First-principles data

trigonal PdTl2F6 in No. 164
functional: DFT (LDA)
single-crystal elastic constant C13: 40.50 GPa
single-crystal elastic constant C33: 64.87 GPa
single-crystal elastic constant C44: 23.01 GPa
Poisson's ratio (Voigt–Reuss–Hill average): 0.335
speed of sound (longitudinal, polycrystalline): 3.079 km s⁻¹
vt (polycrystal): 1.535 km s⁻¹

Tl2PdF3Br in Amm2
functional: DFT (r2SCAN)
cell volume per atom: 22 Å³ per atom

orthorhombic YAuOS in No. 67
functional: DFT (r2SCAN)
ΔEf: -2.2 eV/atom

wolframite-type ScTaO4 in P2/c, +2.4% uniaxial strain along [010], other dimensions held
functional: hybrid DFT (HSE06)
calculated band gap: 5.7 eV